## normal-density amorphous SiO2 generated by bond switching, one Xe atom, lowest-energy interstitial site of one cell, centre 3.22 Å from the nearest pristine host atom, shortest contact with the host Xe···O 3.30 Å, static configuration
r2SCAN+rVV10 results
remark: the glass is a bond-switching model
Bader charge of Xe: 0.04 e
largest displacement of an atom of the glass: 0.11 Å
strain energy of the glass: 0.03 eV

## bare, unpassivated (001) surface of the monoclinic polymorph of HfO2, Xe atom (bonded to 2 F) of intact adsorbed XeF2, 0.95 nm⁻² coverage
r2SCAN on r2SCAN+rVV10 geometries results
remark: the surface is metastable, as it has a lower form; at best metastable, as a reacted form is lower
Bader charge of Xe (ground state): 1.21 e